First-principles data

(0001) face of beta-Si3N4 carrying 6.0 NH2 and 6.0 NH groups per square nanometer, etch step (*N)2(*NH)Si(OH) + HF(g) → (*N)2(*NH)SiF + H2O(g) (HF replacing OH), simulation cell of 1.50 nm² by transition-state theory on r2SCAN+rVV10 (remark: this method missed its lab check on barriers) -> log10 of the rate of crossing the barrier in s⁻¹ (from the gas at 1 Torr, per free site, 250 °C) -7.2, log10 of the rate of crossing the barrier in s⁻¹ (from the gas at 1 Torr, per free site, 600 °C) -3.3, log10 of the rate constant of crossing the barrier in s⁻¹ (from the adsorbed state, 25 °C) -16.3, log10 of the rate constant of crossing the barrier in s⁻¹ (from the adsorbed state, 250 °C) -4.2, log10 of the rate constant of crossing the barrier in s⁻¹ (from the adsorbed state, 600 °C) 2.3
Cl-terminated Si(001)-(2×1), reaction Si2H6(g) + Cl* → SiH3* + SiH3Cl(g) (exchange with a surface group; the two bonds swap partners) at a surface Ge atom next to Si, A = 2.36 nm² per surface cell by transition-state theory on RPBE//r2SCAN+rVV10 (remark: not checked against measurements) -> log10 of the rate of crossing the barrier in s⁻¹ (from the gas at 1 Torr, per free site, 400 °C) -22.3, log10 of the rate of crossing the barrier in s⁻¹ (from the gas at 1 Torr, per free site, 600 °C) -16.8, log10 of the rate of crossing the barrier in s⁻¹ (from the gas at 1 Torr, per free site, 800 °C) -13.4, log10 of the rate of crossing the barrier in s⁻¹ (from the gas at 1 Torr, per free site, 1000 °C) -11.0
(101) surface of α-cristobalite SiO2 with 4.9 F/nm², ligand transfer F* + Ga(CH3)3 → CH3* + GaF(CH3)2, which hands CH3 to a top Si atom (originally bonded to 3 O and 1 F), surface area of 1.63 nm² per cell by transition-state theory on rev-vdW-DF2//r2SCAN+rVV10 (remark: r2SCAN+rVV10 missed its lab check on barriers) -> log10 of the rate of crossing the barrier in s⁻¹ (from the gas at 1 Torr, per free site, 150 °C) -9.4, log10 of the rate of crossing the barrier in s⁻¹ (from the gas at 1 Torr, per free site, 250 °C) -7.7, log10 of the rate of crossing the barrier in s⁻¹ (from the gas at 1 Torr, per free site, 350 °C) -6.5, log10 of the rate constant of crossing the barrier in s⁻¹ (from the adsorbed state, 150 °C) -0.6, log10 of the rate constant of crossing the barrier in s⁻¹ (from the adsorbed state, 250 °C) 1.6, log10 of the rate constant of crossing the barrier in s⁻¹ (from the adsorbed state, 350 °C) 3.1
Si(100)-(2×1):Cl with one Cl on each dimer atom, etch step (*Ge)(*Si)SiCl2 + HCl(g) → (*Si)SiCl3 + *GeH (HCl breaking the Si-Ge back bond; once the site has reacted with 1 Cl2; Ge in place of one of the site's Si neighbours), surface area of 1.18 nm² per cell by transition-state theory on r2SCAN+rVV10 (remark: this method missed its lab check on barriers; includes the strain of a crowded layer) -> log10 of the rate of crossing the barrier in s⁻¹ (from the gas at 1 Torr, per free site, 25 °C) -18.8, log10 of the rate of crossing the barrier in s⁻¹ (from the gas at 1 Torr, per free site, 250 °C) -9.6, log10 of the rate of crossing the barrier in s⁻¹ (from the gas at 1 Torr, per free site, 600 °C) -4.5, log10 of the rate constant of crossing the barrier in s⁻¹ (from the adsorbed state, 25 °C) -11.5
Ge(110), with one H on each top Ge atom, etch step (*Ge)(*GeH)2GeH + H2(g) → (*Ge)(*GeH)GeH2 + *GeH2 (H2 breaking the Ge-Ge chain bond), 1.36 nm² cell by transition-state theory on HSE06-D3(BJ)//r2SCAN+rVV10 with a ωB97M-V cluster correction (remark: r2SCAN+rVV10 missed its lab check on barriers) -> log10 of the rate of crossing the barrier in s⁻¹ (from the gas at 1 Torr, per free site, 25 °C) -45.1, log10 of the rate of crossing the barrier in s⁻¹ (from the gas at 1 Torr, per free site, 250 °C) -23.5, log10 of the rate of crossing the barrier in s⁻¹ (from the gas at 1 Torr, per free site, 600 °C) -12.0
2×1 reconstruction of the clean Si(001) surface, reaction SiH4(g) → SiH3* + H* (dissociative adsorption; SiH3 goes to the As atom and H to the Si atom) at the two atoms of one dimer (bare Si and bare As), A = 2.36 nm² per surface cell by transition-state theory on RPBE//r2SCAN+rVV10 (remark: r2SCAN+rVV10 missed its lab check on barriers) -> log10 of the rate of crossing the barrier in s⁻¹ (from the gas at 1 Torr, per free site, 400 °C) -2.6, log10 of the rate of crossing the barrier in s⁻¹ (from the gas at 1 Torr, per free site, 600 °C) -1.2, log10 of the rate of crossing the barrier in s⁻¹ (from the gas at 1 Torr, per free site, 800 °C) -0.3, log10 of the rate of crossing the barrier in s⁻¹ (from the gas at 1 Torr, per free site, 1000 °C) 0.3
chlorinated monoclinic HfO2(-111), with 2.3 terminal Cl and 6.9 bridging Cl per nm², etch step *HfCl3 + HF(g) → *HfCl3-F + H (on 1 O) (HF splitting its H-F bond), 1.31 nm² cell by transition-state theory on r2SCAN+rVV10 (remark: not checked against measurements; includes the strain of a crowded layer) -> log10 of the rate of crossing the barrier in s⁻¹ (from the gas at 1 Torr, per free site, 25 °C) -8.5, log10 of the rate of crossing the barrier in s⁻¹ (from the gas at 1 Torr, per free site, 250 °C) -3.9, log10 of the rate of crossing the barrier in s⁻¹ (from the gas at 1 Torr, per free site, 600 °C) -1.4, log10 of the rate constant of crossing the barrier in s⁻¹ (from the adsorbed state, 25 °C) -4.6, log10 of the rate constant of crossing the barrier in s⁻¹ (from the adsorbed state, 250 °C) 2.4, log10 of the rate constant of crossing the barrier in s⁻¹ (from the adsorbed state, 600 °C) 6.0